Calculated properties

Compound  Symmetry  System  Functional  Remark  Isotropic ⁹¹Zr hyperfine coupling a [MHz]
baddeleyite (zirconium oxide)  -  La_Zr defect, charge +1, spin 1, about C1 symmetry, nucleus: Zr with 7 O at 2.03 to 2.33 Å, 3.96 Å from the atom with the most spin  PBEsol on HSE06 geometries  a lower, rearranged state exists; the isotropic part is numerically unsure by about 3 MHz; the isotropic part lacks core polarization  -2.21
ordered Hf0.5Zr0.5O2  Pc  Al_Hf-V_O complex, polar orthorhombic phase, Hf and Zr in alternate (001) planes, charge +2, spin 1/2, on the O site with 2 Hf and 2 Zr at a mean 2.19 Å, about C1 symmetry, nucleus: Zr with 7 O at 2.01 to 2.36 Å, 2.36 Å from the atom with the most spin  r²SCAN on HSE06 geometries  the isotropic part is numerically unsure by about 3 MHz; the isotropic part lacks core polarization; in a test radical the isotropic part was over 25% off the all-electron value  2.16